Simulation summary

Within r2SCAN-L, Cl2CoO2Sr2 [I4/mmm] is found to have a density of states within about 0.2 eV of the Fermi level of 0.149 states/eV per atom, a spin polarisation near the Fermi level of -48.37 % and a largest spin moment on one atom of 2.231 μB.
intermetallic HfCuGa2 [P4/mmm] was studied in BLYP, where its density of states within about 0.2 eV of the Fermi level equals 0.343 states/eV per atom and its mean Fermi velocity equals 6.633 10⁵ m/s.